First-principles data

barium orthostannate (P4/mmm)
functional: r²SCAN
modulus of rigidity (G): 63 GPa
E-modulus: 159 GPa

CdCu2GeSSe3(010) surface (Cm)
functional: RPBE
ΔE_C (RPBE): 4.00 eV

wurtzite indium(III) antimonide
functional: RPBE
remark: relaxed again to a volume 9% larger than its try's
RPBE Ead(CO): -0.03 eV
RPBE Ead(COOH): 0.65 eV
ΔE_CO* − ΔE_COOH* calculated with RPBE: -0.68 eV

BaF2O7Si2Y2 (P-1)
functional: r²SCAN
electron polaron level below the CBM: 1.74 eV
self-trapping energy EST for electrons: 0.59 eV

Ti3SiO (Cmcm), (130) surface
functional: RPBE
ΔE_H (RPBE): -1.10 eV

Ce2I2P(0001) surface (P-3m1)
functional: r2SCAN+D4
surface energy per unit area: 0.0 J/m2

AlB2BiO6 (R-3)
functional: r2SCAN+rVV10
modulus of rigidity (G): 82 GPa
E-modulus: 213 GPa

Ra3La4O9 (Cc)
functional: r²SCAN
r2SCAN electronic dielectric constant: 4.34

TaMn2Al5 (I4/mmm)
functional: r²SCAN
formation energy per atom: -0.3 eV atom⁻¹

Cu2HgS2Se2Sn (C2), neutral missing Cu atom, Cu-rich
functional: r2SCAN+rVV10
energy of formation: 0.6 eV

BrMoS (F-43m), neutral missing Mo atom
functional: r2SCAN+rVV10
net magnetic moment of the vacancy supercell relative to the pristine supercell: 0.00 μB

C5Ta2Zr4 (P-3m1)
functional: r²SCAN
density ρ: 8.89 g/cc
energy relative to competing phases: 77 meV per atom
E_coh: 7.82 eV atom⁻¹
D(EF): 0.36 per eV per atom

PZr3(310) surface (P4_2/n)
functional: r²SCAN
surface energy per unit area: 1.9 J/m2

As2SrZn2 (Pnma)
functional: r²SCAN
bulk modulus B: 60 GPa

Hg3In2Te6 (C2)
functional: HSE
calculated bandgap: 1.0 eV
expt.: Hg3In2Te6 (defect zincblende, F-43m): band gap 0.72 eV (300 K, direct)

Ba8O16PbSn7 (P1)
functional: r2SCANh
net spin moment: 0.0 Bohr magnetons per atom

Mo2RhTi8 (C2/m)
functional: r²SCAN
bulk modulus B: 146 GPa

Mn31CrN32 (I4/mmm)
functional: r²SCAN
largest atomic magnetic moment: 3.44 μB
spontaneous magnetization: 0.01 T
absolute value of the spin polarization at EF: 3 %
energy gain of the FM state over the most stable alternative spin configuration: -124 meV per magnetic atom

Cd3SSe2 (Cc)
functional: an optimally tuned hybrid (PBE-based)
tuned short-range Fock exchange fraction α: 34.0 %
Wannier spread Ω of the orbital used for tuning: 2.81 Å²

TlCdCl3 (Pnma), (001) surface
functional: r2SCAN+rVV10
surface energy per unit area: 0.2 J/m2

K4MnF6 (R-3c)
functional: r2SCAN+U
remark: the magnetic order is undecided
largest atomic magnetic moment: 4.26 μB
spontaneous magnetization: 0.31 T
energy gain of the FM state over the most stable alternative spin configuration: 0.0 meV per magnetic atom

Cs2MgTe2 (Ibam)
functional: r2SCAN+rVV10
calculated bandgap: 2.8 eV

niobium subcarbide (P-3m1), C self-interstitial
functional: r²SCAN
interstitial carbon binding energy: 0.88 eV
change in cell volume induced by one extra carbon atom: 3.2 Å³
M_tot(host cell + one C atom) − M_tot(host cell): 0.00 μB

Ba2CaO3 (P-3m1)
functional: r2SCAN (on a learned potential's structures, which DFT didn't relax again where its forces were small, with any size correction from that potential's own relaxations)
interstitial H migration barrier along the lowest-energy path: 0.366 eV

Nb2TcOs (Fm-3m)
functional: r²SCAN
modulus of rigidity (G): 111 GPa
E-modulus: 293 GPa

alpha-lithia
functional: a fit to the RPA's screening (on r2SCAN's bands)
screening wavenumber: 1.35 Å⁻¹

LiCu3TiSe4 (P-43m)
functional: r2SCAN+rVV10
atomic volume: 20 Å³ per atom

Mn3Ni (P-4m2)
functional: r²SCAN
remark: the magnetic order is undecided
net spin moment: 0.0 Bohr magnetons per atom

LiNaTe (Pnma)
functional: HSE06+D3
net spin moment: 0.0 Bohr magnetons per atom

Cu2Lu2O5(102) surface (Pna2_1)
functional: r²SCAN
remark: may be polar
surface energy per unit area: 1.3 J/m2

TaV2C2 (R-3m), neutral C vacancy
functional: r²SCAN
net magnetic moment of the vacancy supercell relative to the pristine supercell: 0.00 μB

Cu16InLa15O48 (R3)
functional: r2SCAN+U
largest atomic magnetic moment: 0.80 μB
spontaneous magnetization: 0.00 T